Simulation summary

* BeCu2GeSe4 (I-42m): PBEsol+D3(BJ) mean density of states in a window of roughly ±0.4 eV centred on EF 0.180 states/eV per atom
* TiMoSi4C6 (Pmm2, No. 25): r2SCAN+SOC mean density of states in a window of roughly ±0.4 eV centred on EF 0.227 states/eV per atom
* MoMnIrSi (Imm2, No. 44): r²SCAN (remark: doubtful) mean density of states in a window of roughly ±0.4 eV centred on EF 0.310 states/eV per atom, spin polarization P close to the Fermi level 53.02 %, maximum spin magnetic moment on a single atom 3.093 μB
* ZrTiAu8 (P4/m, No. 83): r2SCAN+rVV10 mean density of states in a window of roughly ±0.4 eV centred on EF 0.536 states/eV per atom
* HfMoGe (Pnma, No. 62), biaxially strained by -1% in the (010) plane: PBEsol mean density of states in a window of roughly ±0.4 eV centred on EF 0.452 states/eV per atom, E_strain 2.672 meV/atom, average in-plane stress (tensile positive) -2.595 GPa
* TiMo3S2Se6 (P3m1, No. 156), ε_biax = -4.5% in the (0001) plane, all other strains zero: r2SCAN+rVV10 mean density of states in a window of roughly ±0.4 eV centred on EF 0.183 states/eV per atom
* Cd2InBi (P4/mmm, No. 123): HSE06 mean density of states in a window of roughly ±0.4 eV centred on EF 0.397 states/eV per atom, highest Gamma-point phonon wavenumber of the calculated cell 104.3 1/cm
* Ir2CrGaO8 (Immm, No. 71): LDA+U mean density of states in a window of roughly ±0.4 eV centred on EF 0.425 states/eV per atom, spin polarization P close to the Fermi level 0.65 %, maximum spin magnetic moment on a single atom 2.705 μB
* Lu6Pb3O2 (I4/mmm), on the lattice of La6Pb3O2: LDA (remark: doubtful: a control may not isolate what it is meant to, or may not be quite as described) mean density of states in a window of roughly ±0.4 eV centred on EF 0.550 states/eV per atom
* Cu3AsSe4 (P-43m): LDA mean density of states in a window of roughly ±0.4 eV centred on EF 0.455 states/eV per atom, highest Gamma-point phonon wavenumber of the calculated cell 230.2 1/cm
* FeNiPd7 (Fmm2, No. 42): r²SCAN mean density of states in a window of roughly ±0.4 eV centred on EF 0.771 states/eV per atom, spin polarization P close to the Fermi level -47.42 %, maximum spin magnetic moment on a single atom 3.560 μB, formation energy referenced to the Fmmm phases of Fe2Pd7 and Ni2Pd7 -18.74 meV/atom
* Mo2S3Se (Imm2, No. 44): optB88-vdW mean density of states in a window of roughly ±0.4 eV centred on EF 0.551 states/eV per atom
* L10 IrMn, [110], [001] shear strain component = +1.8%: HSE06 mean density of states in a window of roughly ±0.4 eV centred on EF 0.783 states/eV per atom, maximum spin magnetic moment on a single atom 4.188 μB, E_strain 1.679 meV/atom, shearing stress (τ) 2.065 GPa
* Zr3Co4Ge4 (Immm), -2.4% biaxial strain in the (001) plane: SCAN+rVV10 mean density of states in a window of roughly ±0.4 eV centred on EF 0.616 states/eV per atom
* Fe6Co4MnNi (C2/m, No. 12): LDA mean density of states in a window of roughly ±0.4 eV centred on EF 1.119 states/eV per atom, spin polarization P close to the Fermi level -30.83 %, maximum spin magnetic moment on a single atom 2.608 μB
* FePdPt2 (P4/mmm, No. 123): rVV10 mean density of states in a window of roughly ±0.4 eV centred on EF 1.098 states/eV per atom, spin polarization P close to the Fermi level -43.01 %, maximum spin magnetic moment on a single atom 3.146 μB